DFT results

Compound & Case & Method & Remark & Result \\
\hline
(100) LiF surface & ligand transfer F* + SiI4 → I* + SiFI3, which hands I to a top Li atom (originally bonded to 5 F), 1.18 nm² slab cell & r²SCAN+rVV10 & the product has a lower form & zero-point vibrational energy correction to the overall reaction energy, separated reactants to separated products 0.04 eV \\
bare bixbyite In2O3(111) & ligand transfer O* + TaF5 → O-TaF4* + F*, which hands F to a top In atom (originally bonded to 5 O), 1.78 nm² cell & r²SCAN+rVV10 & the ligand ends on another atom & zero-point correction to ΔE$_r$, infinitely separated reactants to product 0.04 eV \\
clean InAs(111)B-2×2 & reaction Al(CH3)3(g) → Al(CH3)2* + CH3* (dissociative adsorption) at two atoms of one trimer (bare As and bare As), 1.92 nm² cell & r²SCAN+rVV10 & other bonds change too & change in the product's energy relative to the separated reactants on including ZPE 0.07 eV \\
Al$_3$O$_3$N in the amorphous state & reaction Al-O + HBr → Al-Br + H-O of one molecule with one Al-O bond, one 1.74 Å bond picked for low TS energy and forming Al–O–Al angles of 90° and 124°, with 2 O and 2 N on the attacked Al and 3 Al on the leaving O & r²SCAN+rVV10 & a learned potential made the glass; other bonds change too; the molecule falls apart with no barrier; the attacked bond doesn't fully break & ZPE correction to the reaction energy (from the gas-phase molecule and pristine glass) 0.15 eV \\